Simulation summary

crystal	symmetry	case	theory	remark	result
reaction Ti(cyclo[CCHCHCHCH])(CH3)2(Cp)* → Ti(CH3)2(Cp)* + cyclo[CCHCHCHCH]* on Si/Ti-terminated Ti5Si3(0001)	-	-	r²SCAN+rVV10//rev-vdW-DF2	the same calculation in rev-vdW-DF2 missed its lab check; run without spin, with rev-vdW-DF2's change with spin added; the program warned about an electronic state; an adsorbate's ring lies on the surface, and has nearly left its metal	activation barrier relative to the adsorbed reactant 1.31 eV
GaAs(110) (bare)	-	band of the antisymmetric Mo-O stretch of O bonded to Ga and Mo (one mode per cell) at the reacting site after the step MoO2Cl2 → MoO2Cl* + Cl*, lateral cell size 1.4 nm²	rev-vdW-DF2	the product may have lower forms	harmonic vibrational wavenumber ν̃ 816 cm⁻¹
As on Ga's site near the interface of Al2O3 on cation-terminated In0.5Ga0.5As(001)	-	3.1 Å into the In0.5Ga0.5As from interface 1, the upper cation-terminated (001) face of In0.5Ga0.5As against Al2O3	HISS	one site in one model; shallow levels aren't counted; the defect moves or rebonds away from this site	charge state with minimum formation energy at the In₀.₅Ga₀.₅As VBM 2 e; lowest-energy charge state with the Fermi level at the In₀.₅Ga₀.₅As CBM 0.00 e
diamond cubic silicon	Fd3̄m, no. 227	C_Si-Naᵢ associate, total magnetization (μB): 0 for q = +1, 1 for q = 0	DFT (r2SCAN)	a lower electronic state was found; one charge is never the lowest (negative U); the pair isn't bound at some charges; such values missed their lab check	relaxation energy in charge state +1, from the equilibrium geometry of charge state 0 0.90 eV
monoclinic hafnium oxide	P2₁/c, no. 14	Lu_Hf-Ta_Hf associate, charge +1, spin 1/2, about C1 symmetry, nucleus: O with 2 Hf at 2.14 to 2.16 Å and 1 Lu at 2.33 Å, with the most spin	hybrid DFT (HSE06)	-	smallest-magnitude principal value of the ¹⁷O hyperfine tensor 74.8 MHz; intermediate-magnitude principal value of the ¹⁷O hyperfine tensor 75.3 MHz; ¹⁷O HFC principal value Aii (greatest in magnitude) -283 MHz; core contribution to the ¹⁷O Fermi contact term 101 MHz
triniobium aluminide (Nb₃Al)	Pm3̄n, no. 223	unsupported nanowire of diameter 0.63 nm with its axis along [111], made, 16 atoms/cell, cell formula Al₄Nb₁₂	RPBE on rescaled r²SCAN geometries	partly reconstructed from the ideal cut; functionals differ widely on its moments; its moments gain little, and may vanish with more k-points	maximum atomic magnetic moment 0.00 μ_B
Ta4N3	I4/mmm	Ca on Ta's site, vacancy-ordered rock-salt structure, the lowest of the inequivalent sites	RPBE on r²SCAN geometries	not checked against measurements	defect formation energy of dissolved Ca, chemical potentials fixed by bulk Ca and bulk Ta 0.03 eV
a-GaZnO (Ga:Zn = 5:1)	-	Ga atom (bonded to 4 O; to 5 O without the defect; 3.45 Å from the defect) at interstitial H (charge +1; as a hydroxyl; nearest metals Ga at 2.3 Å, Zn at 2.4 Å, Zn at 2.8 Å, Ga at 3.0 Å and Ga at 3.3 Å)	DFT (r2SCAN)	such values missed their lab check; a learned potential made the glass	⁷¹Ga QCC (C_Q) 31.1 MHz; EFG asymmetry parameter η 0.63
initially bare anatase TiO2(001), after replacing 10.9 O per nm² by 2 F each	-	1.28 nm² cell	r²SCAN+rVV10	a rebuilt layer, which a real surface needn't reach; from a provisional projection; the starting surface has a lower form	F-Ti ICOHP (avg.), added F attached to 1 Ti -6.58 eV; mean F-Ti bond order (ICOBI) for added F bonded to 1 Ti 1.00
clean InSb (110) facet	-	reaction CBr4(g) → CBr3* + Br* (dissociative adsorption; CBr3 goes to the Sb atom and Br to the In atom) at two bonded surface atoms (bare In and bare Sb), 1.80 nm² slab cell	transition-state theory on r²SCAN+rVV10	this method missed its lab check on barriers; its electronic state is in doubt	log10 of the rate in s⁻¹ per unoccupied site for gas-phase reactant at 1 Torr crossing the barrier at 300 °C 3.8; log10 of the rate in s⁻¹ per unoccupied site for gas-phase reactant at 1 Torr crossing the barrier at 400 °C 3.6; log10 of the rate in s⁻¹ per unoccupied site for gas-phase reactant at 1 Torr crossing the barrier at 500 °C 3.5; base-10 logarithm of the rate constant (s⁻¹) at 300 °C, with an intermediate as the initial state 7.4; base-10 logarithm of the rate constant (s⁻¹) at 400 °C, with an intermediate as the initial state 8.1; base-10 logarithm of the rate constant (s⁻¹) at 500 °C, with an intermediate as the initial state 8.7
NbSi2	P6222	Hf on Si's site	optB86b-vdW on r²SCAN geometries	not checked against measurements	defect formation energy of dissolved Hf, chemical potentials fixed by bulk Hf and bulk Si 1.59 eV
a-InZnO (In:Zn = 1:2)	-	In atom (with a share of the trapped electrons; neighbours O at 2.11, 2.21, 2.29 and 2.35 Å; nearest metal Zn at 2.64 Å; 1.54 Å from the defect) at an O vacancy (charge 0; the missing O was bonded to 2 In and 2 Zn; nearest metals In at 1.5 Å, Zn at 1.9 Å, Zn at 2.4 Å, In at 2.5 Å and Zn at 2.9 Å)	LAK on r²SCAN geometries	such values missed their lab check, which had only other elements; a learned potential made the glass; includes a lasting rearrangement of the glass	¹¹⁵In quadrupolar coupling constant C_Q -270 MHz; EFG asymmetry parameter η 0.32
NH₂/NH-terminated β-Si₃N₄(0001) (6.0 NH₂ nm⁻², 6.0 NH nm⁻²)	-	band of the Ru-N stretch of NH bonded to Ru and Si (mixed with the skeletal bend at Si bonded to four N; one mode per cell) at the reacting site after the step N-H* + Ru(EtCp)(dmpd) → N-Ru(EtCp)* + Hdmpd (dmpd = 2,4-dimethylpentadienyl), lateral cell size 1.5 nm²	DFT (PBEsol)	not checked against measurements; the product may have lower forms; less sure, as it couples to atoms that were held	infrared intensity per cell for polarization perpendicular to the surface 31 km/mol
hexagonal lanthanum oxide	-	Si_La-Oᵢ associate, charge +2, spin 1/2, about Cs symmetry, nucleus: La with 7 O at 2.34 to 2.77 Å, 4.77 Å from the atom with the most spin	hybrid DFT (HSE06)	the isotropic part lacks core polarization	isotropic part of the ¹³⁹La hyperfine tensor 4.25 MHz; ¹³⁹La dipolar hyperfine term A_dip (A∥ = A_iso + 2A_dip) 0.76 MHz
amorphous In2O3	-	O atom (bonded to 4 In; 3.73 Å from the defect) at an O vacancy (charge +2; the missing O was bonded to 3 In; nearest metals In at 2.3 Å, In at 2.3 Å, In at 2.6 Å, In at 3.0 Å and In at 3.5 Å)	LAK on r²SCAN geometries	such values missed their lab check; a learned potential made the glass; includes a lasting rearrangement of the glass	oxygen-17 quadrupolar coupling C_Q -1.66 MHz
a-InGaO (In:Ga = 1:2)	-	O atom (bonded to 1 In and 2 Ga; 2.49 Å from the defect) at interstitial H (charge -1; as H on metal; nearest metals In at 1.8 Å, Ga at 1.9 Å, Ga at 2.6 Å, In at 2.7 Å and Ga at 3.2 Å)	DFT (r2SCAN)	not checked against measurements; a learned potential made the glass; usually not the lowest form at this charge; without the cell's charged background, about 0.2 eV higher per unit of positive charge; with the core hole its sign may differ	ΔEB(O 1s, initial state) with respect to the pristine-film O average -0.24 eV; ΔEB(O 1s, initial state) with respect to the same site in the defect-free cell -0.12 eV
Pca2₁ Hf₀.₅Zr₀.₅O₂ with Ca on 6.25% and Ta on 12.5% of the cation sites	-	zero external stress, one Hf₁₃Zr₁₃Ta₄Ca₂O₆₄ SQS supercell, one domain, index 1 for the long axis and 3 for the polar axis, pointing along P relative to fluorite	r²SCAN+rVV10	not checked against measurements	elastic stiffness constant C11 365 GPa; elastic stiffness constant C22 381 GPa; elastic stiffness constant C33 364 GPa; elastic stiffness constant C23 125 GPa; elastic stiffness constant C13 107 GPa; elastic stiffness constant C12 142 GPa
h-BN	P63/mmc	C on N's site next to C on N's site, at the measured lattice, charge -1, spin 1/2, about C2v symmetry, nucleus: N with 3 B at 1.41 to 1.45 Å, 2.58 Å from the atom with the most spin	PBEsol on HSE06 geometries	-	a_iso(¹⁴N) -1.18 MHz; axial part b of the ¹⁴N hyperfine interaction (A∥ = a_iso + 2b) -0.23 MHz; ¹⁴N nuclear quadrupole coupling constant 0.53 MHz; net spin within the atom's Voronoi cell -0.003 electrons
CuAu-I ordered InGaAs₂	P4̄m2, no. 115	Be_Ga-Si_In associate, In and Ga in alternate (001) planes (the real alloy is mostly random), charge 0, atom: As with 1 Si at 2.40 Å, 1 Be at 2.41 Å, 1 Ga at 2.53 Å and 1 In at 2.65 Å, 2.4 Å from the defect	DFT (r2SCAN)	-	ground-state Bader charge of As -0.93 e; Bader charge difference Δq of As (defective minus pristine crystal) -0.24 e
bcc W Σ9 (114)[11̄0] symmetric tilt grain boundary, B diffusion	-	-	DFT (PBEsol)	the same calculation in r2SCAN missed its lab check	E(substitutional B) − E(most stable B state there) 2.04 eV; energy difference between interstitial B and the most stable state of B there 0.00 eV
intermediate of the gas-phase ligand exchange Rh(acac)(cod) + SiH2Cl2 → RhH(cod) + SiHCl2OC(CH3)(CHC(CH3)(O))	-	singlet, whose only reacting bonds are the old Rh-O and the new Rh-H, off the path; acac: acetylacetonate, cod: 1,5-cyclooctadiene	PBE0-D3(BJ)//ωB97X-D3(BJ)	not checked against measurements	ΔH(298 K) relative to separated reactants -22.2 kJ/mol
a bilayer of ZrSSe (S-Zr-Se from the bottom) on GaSe midway between AbbA BcA and AbbA CaB stacking	-	sites lettered from the bottom, anions in capitals, strained to a common lattice	rev-vdW-DF2	not checked against measurements; sensitive to the choice of valence shells	E − E(AbbA BcA) 20.06 meV per unit cell; perpendicular distance between facing atomic planes of neighbouring layers 3.203 angstrom
iridium monosilicide (IrSi)	Pnma, no. 62	ruthenium impurity atoms dissolved, rich limits from the elemental reference phases or the onset of spontaneous vacancy formation, neglecting secondary compound phases	PBEsol on r²SCAN geometries	not checked against measurements	Ir-rich equilibrium activation enthalpy of interstitial diffusion, with its most stable site as the zero of energy 3.85 eV; Si-rich equilibrium activation enthalpy of interstitial diffusion, with its most stable site as the zero of energy 5.30 eV
tetragonal (P42/nmc) HfO2 with Be on 3.12% of the cation sites and compensating vacancies on 1.56% of the O sites	-	clamped to the polar phase's (001) plane at 0% biaxial strain, in its own lowest orientation, one quasi-random Hf31BeO63 cell	r²SCAN+rVV10	the tetragonal cell is distorted, and is tetragonal only on average	average Bader charge of Be 1.76 e
W in place of Cu at a Σ5 symmetric tilt grain boundary in FCC Cu (boundary plane (210), tilt axis [001])	-	one W per 0.14 nm² of grain boundary, 0 K tensile test along the boundary normal without Poisson contraction, 30-site bicrystal, smallest width 3.6 Å, boundary separation 12 Å, strain referenced to the pristine bicrystal length, tensile positive	DFT (r2SCAN)	-	normal stress σ at a strain of 0% -4.2 GPa; normal stress σ at a strain of 3% 2.6 GPa; normal stress σ at a strain of 6% 8.5 GPa; normal stress σ at a strain of 9% 13.1 GPa; normal stress σ at a strain of 12% 16.6 GPa; normal stress σ at a strain of 15% 19.1 GPa
amorphous In-Ga-Zn oxide (In:Ga:Zn = 2:3:1)	-	In atom (bonded to 5 O; to 4 O without the defect; 3.83 Å from the defect) at an O vacancy holding one H (charge +1; as H on metal; the missing O was bonded to 2 Ga and 1 Zn; nearest metals Ga at 1.7 Å, Zn at 2.2 Å, Ga at 2.2 Å, Zn at 2.8 Å and Ga at 3.2 Å)	LAK on r²SCAN geometries	such values missed their lab check, which had only other elements; a learned potential made the glass; includes a lasting rearrangement of the glass	¹¹⁵In quadrupolar coupling constant C_Q -283 MHz
amorphous HfO2 on amorphous In3GaZn2O8	-	Zn atom (bonded to 3 O at 1.97 to 2.15 Å and 1 Ga at 2.48 Å; 1.6 Å from the defect's centre; 1.3 Å into the amorphous In3GaZn2O8 from the interface) at an O vacancy (charge 0; 0.5 Å into the amorphous In3GaZn2O8 from the interface) in a stack	HSE06 ΔSCF	atoms' shifts narrowly missed their lab check; one small model of the interface	XPS binding-energy shift of Zn 2p from the same atom's defect-free value 0.24 eV
Si₃Ge in the P-4m2 structure with 6.25% substitution of Ge by O (7.5×10²⁰ cm⁻³)	-	ordered alloy, periodic array of neutral dopants, at the undoped r2SCAN lattice, site symmetry mm2, no spin-orbit coupling	HSE06 on r²SCAN geometries	not checked against measurements	calculated mean height above the valence band edge of the impurity band in the forbidden gap 1.01 eV; calculated low-energy edge of the impurity band in the forbidden gap, measured from the VB top 0.79 eV; calculated maximum energy of the in-gap impurity band (IB), referenced to Ev 1.23 eV; fractional occupancy f of the in-gap impurity band 0.0 %; dopant (O) contribution to the in-gap defect band 1 %; contribution of the atoms neighboring O to the in-gap impurity band 43 %
hydroxylated α-cristobalite SiO₂(101) (single silanols, 4.9 OH/nm²)	-	reaction O-H* + O-SiH3* → (O)2SiH2* + H2 (later ligand exchange; following O-H* + SiH3(NiPr2) → O-SiH3* + HNiPr2; the grafted Si is bonded to one O of the surface), periodic cell with a 1.63 nm² cross section	HSE06-D3(BJ)//r²SCAN+rVV10	-	calculated thin-slab band gap including surface states before the reaction 7.51 eV; ε_HOMO of the starting slab relative to the vacuum level -8.86 eV; vacuum-aligned lowest empty level of the slab before the surface reaction -1.35 eV; calculated band gap Eg of the thin slab with surface states at the transition-state geometry 6.42 eV; calculated thin-slab band gap with surface states for the product surface after any gaseous product has desorbed 7.49 eV; highest occupied orbital energy E_HOMO of the reacted slab (vacuum level at zero, any gaseous product desorbed) -8.79 eV
4H-SiC	P63mc	Mg on Si's site next to Si on C's site, 4H polytype, charge -1, C3v symmetry, local vibrational mode: the 3rd highest of 4, 2-fold degenerate, in a phonon gap	RPBE at r²SCAN's lattice	its lab check passed, but had no case like this	ω_harm 671 cm⁻¹
Ge-doped zinc-blende ZnO (4.17% of cation sites) with 4.17% compensating cation vacancies	-	no applied stress, one SQS realization with cell contents Zn₄₄Ge₂O₄₈	r²SCAN+rVV10	-	effective coordination of Ge atoms 3.9; mean bond length at Ge sites 1.769 angstrom; effective coordination of Zn atoms 3.9; mean bond length at Zn sites 1.962 angstrom; effective coordination of O atoms 3.7; mean bond length at O sites 1.947 angstrom
rutile TiO₂ with 1 Ti replaced by Y and 1 by Sb in a supercell of 16 formula units	-	space group Cm, lowest-energy configuration sampled, fully relaxed at zero pressure, a ≤ b in the parent rutile frame	DFT (PBEsol)	not checked against measurements; the rutile cell can't hold a distortion that may lower it; functionals disagree on how polar it is; undoped rutile TiO2 comes out much too soft; includes local shifts around the defects	average polar shift of Ti in the a direction 0.003 angstrom; mean Ti polar displacement ⟨ub⟩ 0.003 angstrom; average polar displacement of Ti along c 0.067 angstrom